Calculated properties

At the r2SCAN level, La2RhIr3 (R-3m) shows an optical reflectivity R at 450 nm of 54 %, an optical reflectivity R at 550 nm of 61 %, an optical reflectivity R at 633 nm of 68 % and an optical reflectivity R at 650 nm of 69 %.